Relaxed structures from a DFT study of interstitial H near the interface of Si3N4 on Si(111)

They can include metastable forms and reference structures, such as a clean host or a free molecule. Learned potentials proposed many of the starting structures, and made any amorphous part.

A periodic cell (H51N166Si344, net moment 1 μB), relaxed in HSE06:
561
Lattice="11.5491 13.3358 0 -11.5491 13.3358 0 -0.9832 0.6514 26.3475" pbc="T T T"
Si -4.11 19.837 0.449
Si 1.613 3.388 0.493
Si -4.113 6.501 0.453
Si -0.404 6.682 0.468
Si 1.612 16.725 0.49
Si -0.401 20.02 0.461
Si 3.613 6.921 0.569
Si 3.614 20.258 0.562
Si 1.784 23.518 0.65
Si -5.861 10.204 0.712
Si 1.781 10.182 0.662
Si 5.691 10.204 0.715
Si 11.228 13.649 0.728
Si -0.322 13.651 0.726
Si -6.263 16.936 0.702
Si 5.284 16.935 0.706
Si -8.054 13.524 0.768
Si 3.493 13.525 0.776
Si -2.228 10.236 0.929
Si -2.225 23.572 0.925
Si -2.201 3.384 0.997
Si -2.2 16.721 0.992
Si -4.059 13.52 1.143
Si 1.643 5.688 1.18
Si 7.491 13.521 1.15
Si 1.646 19.023 1.182
Si -0.233 8.998 1.262
Si -0.229 22.335 1.253
Si -4.072 8.85 1.39
Si 7.481 8.85 1.389
Si -7.863 9.1 1.449
Si 3.687 9.101 1.454
Si -9.97 12.398 1.489
Si -6.08 12.403 1.544
Si 1.576 12.399 1.494
Si 5.469 12.404 1.547
Si -6.099 19.099 1.522
Si 5.447 19.099 1.524
Si -2.22 5.664 1.593
Si -8.058 15.722 1.565
Si 3.488 15.724 1.57
Si -4.281 15.813 1.603
Si 7.266 15.814 1.609
Si -2.216 19.001 1.587
Si -0.22 2.413 1.715
Si -0.22 15.749 1.714
Si -2.114 12.425 1.796
Si 9.437 12.423 1.799
Si 1.658 5.702 3.655
Si -0.23 9.023 3.716
Si 1.667 19.033 3.665
Si -0.226 22.356 3.71
Si -4.104 8.988 3.792
Si 7.447 8.987 3.79
Si 3.633 9.061 3.813
Si 3.634 22.395 3.81
Si -2.203 5.722 3.931
Si -9.92 12.403 3.86
Si -6.067 12.416 3.884
Si 1.627 12.404 3.865
Si 5.482 12.416 3.888
Si -7.996 15.734 3.909
Si 3.553 15.733 3.915
Si -4.164 15.763 3.94
Si 7.384 15.763 3.946
Si -6.041 19.093 3.883
Si -2.199 19.057 3.924
Si 5.508 19.091 3.888
Si -0.248 2.39 4.024
Si -0.247 15.725 4.024
Si -2.127 12.4 4.077
Si 9.425 12.397 4.079
Si 1.687 7.915 4.532
Si 1.691 21.248 4.532
Si -0.237 4.639 4.649
Si 3.553 4.636 4.611
Si -2.153 7.96 4.623
Si -7.979 11.278 4.608
Si -4.129 11.256 4.597
Si 3.569 11.28 4.611
Si 7.421 11.254 4.597
Si -0.234 17.973 4.65
Si 3.564 17.964 4.633
Si -2.15 21.293 4.616
Si -6.027 7.963 4.676
Si 5.522 7.964 4.673
Si -0.221 11.219 4.686
Si -9.881 14.601 4.74
Si -6.066 14.631 4.703
Si -2.22 14.649 4.748
Si 1.668 14.601 4.746
Si 5.482 14.631 4.71
Si 9.329 14.647 4.748
Si -4.132 17.971 4.706
Si 7.414 17.97 4.714
Si -0.216 24.551 4.682
Si 1.679 7.924 6.926
Si 1.685 21.254 6.927
Si -0.272 4.621 7.015
Si 3.554 4.625 6.987
Si -6.042 7.966 7.029
Si -2.18 7.955 6.988
Si 5.504 7.967 7.025
Si -7.967 11.285 6.952
Si -4.146 11.291 6.972
Si -0.245 11.284 7.025
Si 3.581 11.286 6.955
Si 7.404 11.287 6.971
Si 3.577 17.947 7.021
Si -4.123 17.965 7.047
Si -0.268 17.955 7.016
Si -2.178 21.287 6.979
Si -0.241 24.615 7.021
Si -4.119 4.628 7.057
Si -9.882 14.619 7.085
Si -6.051 14.638 7.051
Si -2.222 14.632 7.098
Si 1.668 14.618 7.092
Si 5.502 14.633 7.06
Si 9.328 14.629 7.095
Si -2.206 10.19 7.718
Si 1.678 10.157 7.716
Si -2.203 23.521 7.707
Si 1.683 23.489 7.716
Si 1.638 3.524 7.841
Si -0.245 6.839 7.758
Si 3.589 6.825 7.793
Si -4.121 6.853 7.793
Si -6.058 10.198 7.798
Si 5.489 10.197 7.797
Si -11.819 13.523 7.839
Si -7.949 13.481 7.793
Si -0.272 13.525 7.845
Si 3.6 13.48 7.802
Si -6.06 16.878 7.809
Si -4.121 20.19 7.784
Si -0.242 20.173 7.755
Si 3.596 20.156 7.8
Si -2.202 3.509 7.864
Si -4.154 13.502 7.866
Si 7.398 13.497 7.865
Si -2.203 16.849 7.862
Si 1.643 16.858 7.851
Si 5.52 16.858 7.86
Si -2.211 10.2 10.043
Si 1.674 10.191 10.04
Si -2.209 23.526 10.029
Si 1.679 23.525 10.039
Si -4.144 6.841 10.142
Si -0.246 6.829 10.106
Si -7.936 13.477 10.126
Si 3.617 13.473 10.136
Si -4.15 20.181 10.131
Si -0.243 20.165 10.102
Si -2.22 3.487 10.242
Si 1.623 3.53 10.219
Si 3.608 6.801 10.162
Si -6.064 10.199 10.162
Si 5.483 10.2 10.16
Si -11.816 13.562 10.21
Si -0.264 13.562 10.218
Si -2.222 16.831 10.241
Si -6.034 16.886 10.177
Si 1.628 16.864 10.229
Si 5.554 16.856 10.246
Si 3.614 20.13 10.169
Si -4.165 13.499 10.262
Si 7.389 13.491 10.259
Si -0.264 9.089 10.718
Si -0.262 22.424 10.71
Si 3.544 9.039 10.833
Si -4.112 9.079 10.84
Si -7.959 15.712 10.817
Si 3.598 15.706 10.834
Si -4.113 22.415 10.83
Si 3.549 22.37 10.834
Si -2.205 5.749 10.871
Si -9.868 12.406 10.876
Si -2.184 12.389 10.9
Si 1.683 12.402 10.886
Si 9.364 12.377 10.88
Si -2.208 19.093 10.861
Si 1.67 5.765 11.008
Si 1.672 19.1 11.009
Si -0.296 2.452 11.12
Si -6.091 12.376 11.106
Si 5.463 12.372 11.113
Si -4.18 15.738 11.074
Si -0.295 15.786 11.125
Si -6.018 19.078 11.093
Si 5.539 19.069 11.107
Si 7.432 15.691 11.164
Si -0.283 9.073 13.007
Si -0.291 22.427 12.998
Si 3.443 9.077 13.146
Si -8.022 15.705 13.114
Si 3.618 15.7 13.131
Si -4.165 22.43 13.147
Si 3.463 22.394 13.147
Si -2.212 5.813 13.191
Si -4.16 9.097 13.159
Si -2.157 12.333 13.224
Si 9.372 12.352 13.202
Si -9.894 12.467 13.213
Si 1.662 12.46 13.226
Si -2.204 19.159 13.179
Si 1.76 5.803 13.398
Si -4.651 16.018 13.393
Si 1.763 19.149 13.397
Si -6.158 12.333 13.54
Si -6.002 19.134 13.54
Si -0.344 2.582 13.559
Si 5.392 12.328 13.55
Si 7.455 15.644 13.643
Si -0.261 15.925 13.559
Si 5.586 19.081 13.554
Si -2.193 8.054 13.882
Si -0.189 11.234 13.912
Si -2.194 21.396 13.87
Si -0.207 24.597 13.885
Si -6.124 8.104 13.994
Si 5.402 8.139 13.984
Si -4.107 11.267 14.02
Si 7.443 11.258 14.009
Si -9.937 14.72 14.025
Si 1.691 14.713 14.026
Si 1.523 8.055 14.078
Si -7.915 17.822 14.084
Si 3.638 17.825 14.093
Si 1.517 21.408 14.068
Si -0.272 5.041 14.201
Si -8.171 11.134 14.17
Si 3.382 11.136 14.187
Si -0.266 18.384 14.202
Si -3.924 4.656 14.339
Si 9.511 14.403 14.298
Si -6.343 14.555 14.325
Si 5.322 14.558 14.342
Si -3.973 18.113 14.333
Si -1.794 14.306 14.401
H -3.122 15.024 14.467
H -3.937 11.058 15.488
H 7.626 11.061 15.479
N -1.866 8.226 15.598
N -6.169 8.711 15.614
N 5.394 8.723 15.614
N 0.176 11.175 15.646
N -1.881 21.56 15.59
N 0.142 24.563 15.622
N -9.605 14.806 15.728
N 1.965 14.789 15.737
N -8.005 17.217 15.687
N 3.536 17.217 15.694
N -0.557 5.869 15.817
N 1.049 8.405 15.806
N 3.016 10.447 15.826
N -8.553 10.459 15.809
H -4.398 15.477 15.752
H 7.114 15.463 15.805
N -0.558 19.211 15.812
N 1.026 21.773 15.788
N -1.562 13.509 15.931
N 9.835 13.582 15.855
N -3.46 4.795 16.032
H -2.166 9.119 15.973
N -3.468 18.14 16.013
H -2.189 22.451 15.965
N -6.784 14.555 16.068
N 4.789 14.573 16.072
H -5.409 8.378 16.2
H 6.16 8.373 16.182
Si -0.424 7.608 16.316
Si 1.356 10.073 16.337
Si -8.211 15.583 16.306
Si 3.351 15.579 16.312
Si -0.433 20.956 16.306
Si 1.323 23.447 16.314
H -10.02 14.132 16.372
H 1.555 14.103 16.371
Si -1.839 5.006 16.64
Si -7.247 9.583 16.624
Si 4.321 9.575 16.64
Si -1.846 18.344 16.628
H -0.297 3.186 16.672
Si -0.514 12.324 16.725
H -0.304 16.528 16.665
Si -0.588 25.735 16.659
N -4.395 15.586 16.764
N 7.171 15.569 16.816
N -1.28 16.725 16.845
N -1.27 3.391 16.86
Si -2.72 13.314 17.217
Si 8.763 13.365 17.203
Si -4.447 17.265 17.243
N -4.459 13.003 17.259
N 7.043 13.008 17.28
Si -5.582 14.482 17.35
Si 7.112 17.264 17.263
Si -7.513 17.729 17.277
Si 4.036 17.725 17.284
Si 5.949 14.483 17.383
H 3.252 7.623 17.518
H -3.358 7.897 17.538
N 5.64 17.936 17.51
N -5.91 17.951 17.505
H 3.24 20.971 17.509
H -3.362 21.232 17.538
H -8.027 12.428 17.574
H 3.538 12.41 17.61
H 2.008 5.433 17.675
N -6.318 10.576 17.672
N 5.239 10.561 17.702
N -1.834 11.868 17.714
N -10.897 13.054 17.724
H 2.011 18.77 17.673
N -1.879 25.248 17.668
N 3.681 8.5 17.798
N 0.705 13.022 17.764
N 3.67 21.848 17.789
N -8.284 16.212 17.887
N 3.269 16.207 17.894
N 2.948 5.529 18.04
N 1.012 10.382 18.039
Si -4.919 11.504 18.034
N 2.95 18.863 18.041
N -0.704 21.491 18.04
N 0.993 23.737 18.015
N -0.701 8.152 18.05
Si 6.628 11.502 18.053
N -1.991 19.149 18.145
N -1.984 5.816 18.154
H -11.241 13.882 18.204
H 0.361 13.865 18.211
Si -1.901 2.713 18.29
Si -1.907 16.043 18.277
Si -2.272 7.442 18.397
N -2.15 14.366 18.438
N 9.391 14.375 18.438
Si -2.272 20.777 18.392
N -3.691 10.356 18.542
N 7.866 10.358 18.537
N 3.249 12.135 18.541
N -8.325 12.152 18.502
N -3.37 3.611 18.644
N -3.379 16.938 18.627
Si -9.99 11.934 18.703
Si 1.59 11.905 18.743
H -1.508 5.371 18.929
H -1.516 18.7 18.918
N -6.397 14.769 18.998
N 5.136 14.758 19.021
Si 0.093 22.674 19.034
Si 0.097 9.324 19.054
H 0.144 16.86 19.144
Si -2.295 24.552 19.142
H 0.149 3.517 19.162
Si 4.48 11.14 19.205
Si -7.086 11.159 19.171
Si -2.297 11.191 19.173
Si -7.106 8.384 19.299
Si 4.452 8.373 19.309
N -0.594 2.89 19.436
N -5.416 8.11 19.377
Si -7.769 15.89 19.444
N -0.598 16.233 19.42
N -5.405 21.446 19.379
N -5.651 12.071 19.471
N 5.91 12.056 19.504
H -4.21 14.401 19.534
H 7.335 14.413 19.548
Si 3.773 15.889 19.456
Si 3.092 5.569 19.749
Si -4.202 9.248 19.684
Si 3.088 18.912 19.749
Si -4.189 22.584 19.682
Si -2.853 13.995 19.945
Si 8.695 14.002 19.947
H -9.892 15.071 19.919
H 1.658 15.052 19.932
N -3.071 7.775 19.997
N -1.196 10.13 20.029
N -3.06 21.11 19.994
N -1.194 23.491 20.005
N 3.713 20.464 20.147
Si -3.753 4.172 20.178
N 3.721 7.117 20.155
Si -5.952 13.586 20.158
Si 5.589 13.575 20.178
Si -3.753 17.505 20.164
N -4.935 5.411 20.298
N -7.413 9.817 20.26
N 4.14 9.799 20.283
N -2.945 12.32 20.331
N 8.605 12.327 20.319
N -7.47 17.491 20.269
N 4.073 17.494 20.275
N -4.931 18.747 20.291
N 1.192 22.335 20.346
N 1.194 8.985 20.368
N -10.035 11.964 20.436
N 1.543 6.096 20.544
Si -4.714 7.011 20.477
N 1.523 11.942 20.469
N -9.089 15.316 20.492
N 2.457 15.311 20.502
N 1.537 19.441 20.537
Si -4.704 20.345 20.475
Si 2.218 7.676 20.84
H -2.465 7.879 20.816
Si 2.209 21.024 20.828
H -2.452 21.214 20.811
N -2.26 4.519 20.938
N -2.261 17.856 20.927
Si -1.171 3.154 21.008
Si -1.17 16.493 20.994
N -2.371 15.15 21.149
N -4.337 9.929 21.221
N 7.217 9.928 21.219
N 9.177 15.15 21.158
N -4.767 16.569 21.225
N 6.779 16.569 21.233
Si -6.03 17.746 21.221
Si 5.514 17.745 21.227
N 4.383 12.941 21.276
N -7.165 12.956 21.253
Si 1.375 10.464 21.394
Si 1.369 23.821 21.364
Si -8.771 12.512 21.607
Si 2.782 12.492 21.638
N -4.968 13.989 21.56
N 6.577 13.987 21.573
Si -3.797 11.538 21.723
Si 7.75 11.542 21.712
N 0.336 3.909 21.788
Si -1.328 10.083 21.802
N 0.332 17.248 21.781
Si -1.327 23.434 21.782
Si 0.671 5.567 21.907
Si 0.669 18.906 21.901
Si -7.776 9.65 22.026
Si 3.78 9.632 22.048
Si -3.929 15.296 21.968
Si 7.618 15.294 21.975
N -5.013 7.35 22.149
N -5.003 20.684 22.146
Si -9.46 15.297 22.205
Si 2.094 15.286 22.214
N -8.8 10.938 22.327
N 2.734 8.248 22.388
N 2.754 10.918 22.359
N 2.728 21.6 22.374
Si -2.111 5.033 22.527
N -0.832 6.201 22.529
Si -4.942 8.972 22.549
N 0.157 10.419 22.535
Si -2.11 18.368 22.519
N -0.834 19.539 22.521
Si -4.93 22.306 22.549
N 0.158 23.768 22.515
N -2.419 11.154 22.612
Si -6.05 13.138 22.561
Si 5.502 13.132 22.578
N -2.417 24.5 22.599
N -1.935 8.686 22.771
N -9.109 13.678 22.76
N 2.441 13.669 22.778
N -1.929 22.032 22.755
N -6.346 18.315 22.869
N 5.2 18.316 22.875
N -5.01 11.891 23.002
N 6.544 11.884 23.007
H 2.604 5.474 23.119
N 5.095 9.54 23.073
N -6.466 9.553 23.06
H 2.607 18.817 23.108
N -10.933 15.257 23.19
N 0.619 15.257 23.189
N -3.482 5.507 23.325
N 1.686 5.876 23.291
N -8.205 16.029 23.251
N 3.348 16.022 23.256
N -3.479 18.84 23.321
N 1.689 19.219 23.281
N -1.591 3.608 23.404
Si -5.08 6.106 23.392
N -1.592 16.943 23.398
Si -5.076 19.441 23.388
Si 0.106 3.521 23.49
Si 0.105 16.857 23.483
Si -1.062 7.465 23.662
N -3.729 15.238 23.666
N 7.82 15.239 23.672
Si -1.06 20.808 23.65
Si 1.974 7.534 23.783
Si -2.642 9.911 23.8
Si 1.976 20.878 23.771
Si -2.632 23.256 23.787
N -6.575 13.906 24.004
N 4.977 13.903 24.02
Si -8.24 14.412 24.023
Si 3.312 14.41 24.037
Si -7.141 17.185 24.003
Si 4.407 17.184 24.008
N 0.428 8.196 24.148
N -4.263 9.532 24.082
Si 5.96 10.649 24.073
Si -5.601 10.656 24.067
N 0.429 21.541 24.133
N -4.247 22.866 24.081
Si 0.19 9.931 24.192
Si 0.196 23.277 24.173
Si -2.415 2.667 24.59
Si -5.182 14.859 24.556
Si 6.369 14.862 24.566
Si -2.415 16.004 24.585
N -1.378 10.152 24.921
Si -10.948 15.048 24.898
Si 0.601 15.052 24.899
N -5.939 16.314 24.88
N 5.611 16.317 24.886
N -1.37 23.499 24.908
Si -3.188 5.697 25.007
H 3.9 7.977 24.969
H -9.518 11.186 24.964
H 2.023 11.181 24.973
Si -3.182 19.034 25.002
H 3.9 21.317 24.963
N -1.862 6.867 25.138
N -1.858 20.207 25.129
N 0.639 3.488 25.162
N -4.808 6.447 25.155
N 2.965 7.644 25.177
H 4.963 12.248 25.219
H -6.599 12.251 25.216
N 0.638 16.828 25.158
H -5.256 16.987 25.223
H 6.293 16.991 25.227
N -4.803 19.783 25.151
N 2.965 20.983 25.168
N 1.129 10.822 25.278
H -1.416 11.081 25.321
N -1.186 14.808 25.35
H -8.157 18.906 25.318
H 3.384 18.902 25.32
N 1.136 24.161 25.265
H -1.408 24.427 25.308
N -1.186 1.471 25.351
N 5.077 11.247 25.382
N -6.482 11.251 25.378
N -9.376 14.327 25.379
N 2.171 14.332 25.388
N -7.657 18.028 25.39
N 3.886 18.026 25.394
N -3.001 4.033 25.598
H -3.881 13.317 25.607
H 7.674 13.324 25.614
N -2.997 17.37 25.594
H -3.402 11.27 25.837
H 8.151 11.275 25.835
N -4.472 14.096 25.861
N 7.083 14.103 25.87
